DFT results

GGA-PBEsol run on a single Rh adatom on Rh(111) with a quarter monolayer of I (remark: the added element's arrangement is assumed) finished: dTS(ad–Rh), shortest, lowest-barrier hop = 2.42 angstrom, perpendicular height at the transition state for the most favourable hop, referenced to the clean surface's highest atom = 0.01 angstrom, Bader charge at the transition state of the lowest-barrier hop = -0.04 e, magnitude of the Hirshfeld atomic spin population N↑ − N↓ of the adatom at the easiest hop's saddle point = 0.00 μ_B